Relaxed structures from a DFT study of one impact of a neutral 25 eV F atom on bare monoclinic HfO2(-111); incident along the normal, on a line that passes 0.80 Å from O 1.2 Å below the top and 1.59 Å from Hf 1.2 Å below the top

They can include metastable forms, forms that only their symmetry keeps from distorting, and reference structures, such as a clean host or a free molecule. Many lattices were held, and may come from another functional. Learned potentials proposed many of the starting structures, and made any amorphous part.

A slab after an impact (1 F, 48 Hf and 96 O atoms, net moment 1 μB), relaxed in r2SCAN with the first 27 atoms held:
145
Lattice="11.8704 0 0 -4.9449 11.0328 0 0 0 26" pbc="T T F"
O 7.925 3.174 2
O 2.319 6.852 2
O -3.286 10.529 2
O 10.59 0.416 2.448
O 4.985 4.093 2.448
O -0.62 7.771 2.448
O 4.385 0.5 2.553
O -1.22 4.177 2.553
O 5.045 7.855 2.553
O 8.164 0.628 2.949
Hf 9.442 2.306 2.904
O 2.559 4.306 2.949
Hf 3.837 5.984 2.904
O -3.046 7.983 2.949
Hf -1.768 9.662 2.904
O 1.771 1.988 3.136
O 8.036 5.665 3.136
O 2.431 9.343 3.136
Hf 3.791 2.556 3.16
Hf -1.815 6.234 3.16
Hf 4.451 9.911 3.16
Hf 6.25 0.095 3.445
Hf 0.579 0.316 3.425
Hf 0.645 3.773 3.445
Hf 6.844 3.994 3.425
Hf 6.911 7.45 3.445
Hf 1.239 7.671 3.425
O 6.487 9.451 3.949
O 5.83 2.097 3.951
O 0.228 5.774 3.952
O -0.577 2.206 4.151
O 5.689 5.884 4.158
O 0.087 9.559 4.158
O 8.522 3.076 4.495
O 2.924 6.754 4.5
O -2.681 10.431 4.494
O 3.722 2.885 5.135
O -1.88 6.555 5.126
O 4.378 10.236 5.132
O 6.636 0.157 5.509
O 1.037 3.829 5.512
O 7.294 7.515 5.507
O 0.242 0.268 5.72
O 6.497 3.944 5.744
O 0.895 7.621 5.747
Hf 5.48 2.026 6.069
Hf -0.118 5.692 6.067
Hf 6.127 9.383 6.055
O 4.22 0.411 6.26
Hf -0.277 2.242 6.291
O -1.385 4.087 6.254
Hf 5.983 5.919 6.29
O 4.877 7.773 6.278
Hf 0.382 9.599 6.295
Hf 8.532 3.486 6.494
Hf 2.92 7.167 6.5
O -1.564 9.017 6.539
Hf -2.67 10.856 6.486
O 9.645 1.672 6.551
O 4.042 5.346 6.576
Hf -2.811 7.426 6.747
Hf 8.385 0.097 6.774
Hf 2.786 3.759 6.785
O 1.782 1.808 7.096
O 8.05 5.492 7.073
O 2.44 9.176 7.087
O 7.232 1.915 7.29
O 1.626 5.597 7.293
O -3.979 9.274 7.284
O 4.475 2.851 7.646
O -1.137 6.527 7.629
O 5.16 10.267 7.626
O -0.268 2.616 8.329
O 6.017 6.291 8.333
O 0.389 9.994 8.35
O 8.855 3.576 8.687
O 3.245 7.261 8.698
O -2.355 10.89 8.687
O 2.433 3.686 8.911
O -3.153 7.354 8.884
O 3.095 11.029 8.905
Hf 1.432 1.732 9.245
Hf 7.705 5.388 9.198
Hf 2.083 9.087 9.214
O 0.807 7.517 9.347
O 6.444 3.817 9.402
Hf -3.666 9.339 9.38
O 0.208 0.122 9.521
Hf 7.57 2.007 9.495
Hf 1.95 5.688 9.487
O 6.249 8.757 9.602
O 5.635 1.388 9.748
Hf 4.494 3.23 9.706
O 0.001 5.116 9.741
Hf -1.109 6.937 9.684
Hf 5.153 10.61 9.68
Hf -1.25 3.475 9.911
Hf 5.01 7.154 9.883
Hf -0.604 10.848 9.931
O 9.594 1.549 10.219
O 4.014 5.228 10.205
O -1.726 8.926 10.334
O 3.221 1.647 10.404
O 9.46 5.34 10.465
O 3.856 9.028 10.46
O 0.444 2.657 10.784
O 6.801 6.321 10.824
O 1.14 9.924 10.873
O 2.027 6.268 11.434
O 7.593 2.435 11.49
F -3.882 9.446 11.495
O 4.814 3.253 11.833
O -0.771 6.971 11.799
O 5.481 10.644 11.806
O 10.279 3.376 12.044
O 4.693 7.087 11.988
O -0.961 10.754 12.038
O 1.501 0.977 12.328
O 2.404 3.596 12.36
Hf 3.687 5.181 12.454
Hf -1.994 5.388 12.519
Hf 4.223 9.067 12.522
Hf 9.269 1.523 12.569
Hf 3.488 1.726 12.601
Hf -1.868 8.834 12.587
Hf 0.523 2.908 12.815
Hf 6.741 6.609 12.794
Hf 1.103 10.321 12.836
O 3.117 10.876 12.793
O -3.095 7.182 12.914
O 7.952 4.859 13
Hf 6.639 3.173 13.076
Hf 1.085 6.847 13.08
Hf -4.679 10.59 13.147
O 2.352 8.565 13.169
O 5.456 1.301 13.419
O -0.121 4.997 13.399
O 6.082 8.695 13.436
O 5.533 5.078 13.475
O 11.133 1.349 13.617
O -0.094 8.74 13.575
O 2.588 5.908 13.928
O -3.037 9.775 13.864
O 8.177 2.312 13.991
O 2.072 1.925 14.154
